DFT results

Task: estimate the r2SCAN result for YIn2AlN4 [I4/mmm].
Answer: average electron effective mass 0.12 mₑ

Q: What does SCAN0 give for Ba3In2O6 [I4/mmm] (-2.4% biaxial strain in the (001) plane)?
A: The theoretical minimum direct band gap is 4.068 eV and the optical transition energy (median) is 10.81 eV.